Computed values

At the transition-state theory on optB88-vdW//r2SCAN+rVV10 level, dicarbonyl(cyclopentadienyl)cobalt adsorbed on a full inhibitor layer of aniline (bound by aniline → C6H6N* + ½ H2; 1.9 per nm²) on bare (0001) face of ruthenium (1.57 nm² cell) (remark: not checked against measurements; with estimated vibrations) shows an Arrhenius E_des for intact molecular desorption at 250 °C of 2.59 eV, a decadic logarithm of the molecular desorption rate constant in s⁻¹ at 150 °C of -12.2, a decadic logarithm of the molecular desorption rate constant in s⁻¹ at 250 °C of -6.3 and a decadic logarithm of the molecular desorption rate constant in s⁻¹ at 350 °C of -2.3.
According to DFT-r2SCAN, an O atom (bonded to 3 Ga; 3.02 Å from the defect) at interstitial H (charge -1; as H on metal; nearest metals Ga at 1.7 Å, In at 2.0 Å, Ga at 3.1 Å, Ga at 3.2 Å and Ga at 3.2 Å) in indium gallium oxide (amorphous, 1 In per 5 Ga) (remark: not checked against measurements; a learned potential made the glass; usually not the lowest form at this charge; includes a lasting rearrangement of the glass; without the cell's charged background, about 0.2 eV higher per unit of positive charge; with the core hole its sign may differ) has an O 1s XPS binding energy shift (initial-state approximation) referenced to the mean of all O sites in the defect-free film of -0.30 eV and a change in the atom's initial-state O 1s binding energy on introducing the defect of -0.08 eV.
At the r2SCAN+rVV10 level, a 4-layer stack of H-MoTe2 in AbA CaC AbA BcB stacking (sites lettered from the bottom, anions in capitals) shows an a (fixed at the monolayer value) of 3.536 Å.
At the r2SCAN+rVV10 level, Si(100)-(2×1), with one H on each dimer atom, after replacing 1.7 H per nm² by Br (1.18 nm² cell) shows a broken back-bond count per simulation cell of 0.0.
At the RPBE on rescaled PBEsol geometries level, the aluminum impurity atom on the (111) facet of Cu (space group Fm3̄m) (unreconstructed, with the B step (close-packed, with a triangular microfacet), on the vicinal (332) surface with terraces 11.7 Å wide, one Al per 7.6 Å of step) (remark: not checked against measurements; sensitive to the k-mesh; the binding is too near zero to tell its sign) shows an energetic preference for the best step site over the best terrace site (positive for accumulation at steps) of -0.03 eV, a change in step formation energy per unit length when Al moves from a terrace site to a step site of 4 meV/Å, a log₁₀ of the step/terrace Boltzmann population ratio per site at 25 °C (lowest-energy site of each, dilute limit) of -0.5, a log₁₀ of the step/terrace Boltzmann population ratio per site at 200 °C (lowest-energy site of each, dilute limit) of -0.3 and a log₁₀ of the step/terrace Boltzmann population ratio per site at 400 °C (lowest-energy site of each, dilute limit) of -0.2.
According to optB86b-vdW on r2SCAN geometries, W dissolved in Re (space group P6₃/mmc) (remark: the same calculation in r2SCAN missed its lab check on differences between solutes) has a Q_vac (equilibrium, from the most stable site) of 4.96 eV.
At the optB88-vdW//r2SCAN+rVV10 level, the reaction [CH3O3S]* + Hf(NMe2)4 → NMe2* + [CH3O3S]Hf(NMe2)3 (Hf(NMe2)4 = tetrakis(dimethylamido)hafnium) at a full inhibitor layer of methanesulfonic acid (bound by MeSO3H + NH2* → CH3SO3* + NH3; 3.4 per nm²) on non-crystalline Si₃N₄ with 4.3 surface NH₂ and 4.3 surface NH per square nanometer (1.16 nm² cell) (remark: not checked against measurements; its edge-sharing tetrahedra may be unusually reactive; one patch of a glass that a learned potential made; the slab has a lower form) shows a ΔE_rxn (separated reactants → adsorbed products) of -1.48 eV and an overall reaction energy, separated reactants to separated products of -0.39 eV.
At the DFT-PBEsol level, TaPt₃ (space group P2₁/m) (r2SCAN structure, axes a < b < c) shows a Fermi velocity averaged over the Fermi surface of 3.71 ×10⁵ m/s.
According to rev-vdW-DF2, an overlayer of CH₃ on Si-terminated Mo₅Si₃(110) (1.01 nm² cell) (remark: not checked against measurements) has an average chemisorption or physisorption energy per adsorbate at 10.9 per nm², negative if bound of -1.81 eV.
According to rev-vdW-DF2//r2SCAN+rVV10, tBuCOOH adsorbed on diamond(100)-(2×1), with one H on each dimer atom (coverage 0.99 per nm², intact) (remark: not checked against measurements) has an E_slab+ads − E_slab − E_ads,free of -0.36 eV.
At the ωB97M-V//ωB97X-D3(BJ) level, the TeO₂ + Cl⁻ channel of DEA to gaseous TeO₂Cl (remark: not checked against measurements) shows a thermodynamic energy threshold E_thr at 0 K of -2.31 eV.
According to rev-vdW-DF2, the saddle-point configuration for an inward F hop at the Si-terminated NiSi₂(111) surface (2.0 F atoms/nm², between its most stable site on the surface and that up to 2.58 Å deep) (remark: a whole plane shifted sideways, so it may depend on the slab's size) has a maximum host-atom displacement Δr_max of 0.51 Å and an E_strain(host) of 1.73 eV.
At the rev-vdW-DF2 level, the reaction CH3C* → CH3* + C* on Si-terminated TiSi(210) (axes b < c < a) (remark: this method missed its lab check) shows a forward barrier E_a,fwd, referenced to the adsorbed reactant of 2.10 eV.
According to LAK on r2SCAN geometries, an O atom (bonded to 3 In and 1 Zn; 2.51 Å from the defect) at an O vacancy holding two H (charge +2; as one H on metal and a hydroxyl; the missing O was bonded to 2 In, 1 Ga and 1 Zn; nearest metals Ga at 1.8 Å, In at 2.2 Å, Zn at 2.5 Å, In at 2.5 Å and In at 3.6 Å) in a-InGaZnO (In:Ga:Zn = 2:3:1) (remark: such values missed their lab check; a learned potential made the glass) has a ¹⁷O C_Q of 2.74 MHz.
According to DFT-HSE06, the point defect Ni_Si in Si₂N₂O (space group Cmc2₁) (in its lowest form at each charge) (remark: the supercell may bias an open shell's anisotropy; not checked against measurements) has a (-1/-2) charge transition level above the VBM at -1.5% hydrostatic volume change of 3.429 eV, a (-1/-2) charge transition level above the VBM at +1.5% hydrostatic volume change of 3.297 eV, an ε(-1/-2) − E_VBM at -2% biaxial (001) strain of 3.531 eV, an ε(-1/-2) − E_VBM at +2% biaxial (001) strain of 3.204 eV, an ε(-1/-2) − E_VBM under [100] uniaxial stress at -1% strain of 3.401 eV and an ε(-1/-2) − E_VBM under [100] uniaxial stress at +1% strain of 3.313 eV.
According to DFT-r2SCAN, an In atom (neighbours O at 2.10, 2.11, 2.28 and 2.29 Å; nearest metal Ga at 3.21 Å; 2.12 Å from the defect) with the most spin in its sphere at an O vacancy (charge +1; the missing O was bonded to 4 In; nearest metals In at 2.1 Å, In at 2.2 Å, In at 2.6 Å, In at 2.6 Å and In at 3.7 Å) in a-InGaZnO (In:Ga:Zn = 3:1:1) (remark: a learned potential made the glass; it may ionize in a larger cell; this form is never the stable one in HSE06) has a local s spin magnetization inside the PAW sphere of 0.073 electrons, a p-projected spin density integrated over the atomic PAW sphere of 0.042 electrons and a spin-up minus spin-down d occupation in the atom's PAW sphere of 0.008 electrons.